First-principles data

| Crystal | Symmetry | System | Theory | Remark | Bulk modulus K [GPa] |
|---|---|---|---|---|---|
| Ti3MoC3N | R3m | - | PBEsol | - | 299 |
| TiCu6Al | Pmm2 | - | EAM (force field) | doubtful: it relaxed to a cell whose proportions differ from the given one's by over 8% | 90 |
| Cr4Fe | I4/m | - | MEAM (force field) | - | 190 |
| NaLaRuH6 | F-43m | - | SevenNet-0 (machine-learned potential) | - | 46 |
| Fe4Ir2GaSn | P-4m2 | - | r2SCAN | - | 187 |
| BiInF6 | R-3 | - | PBEsol | doubtful: it relaxed to a cell whose proportions differ from the given one's by over 8% | 10 |
| MoNbS4 | Pmmn | at the lattice parameters of MoReS4 | r2SCAN+D3(BJ) | - | 66 |
| ZnPtF6 | P-31c | - | r2SCAN | - | 52 |
| TiRuNiSi3 | Pm | - | MACE-MPA-0 (machine-learned potential) | - | 164 |
| TaNb2Co8Al | R3m | - | MACE-MPA-0 (machine-learned potential) | - | 221 |
| In4AlP3Sb2 | Imm2 | - | r2SCAN | - | 60 |
| Hg4ZnSeTe4 | R3m | - | Stillinger-Weber (force field) | - | 46 |
| Ta2Nb3Ti2 | R-3m | - | PET-OMat-S (machine-learned potential) | - | 147 |
| RuAl2B2 | P4/mbm | - | r2SCAN | - | 221 |
| GaBr2I | C2/m | on the lattice of ScBr2I | r2SCAN+D3(BJ) | - | 11 |
| TaNb2Cr4Mo | Pmmm | - | r2SCAN | - | 224 |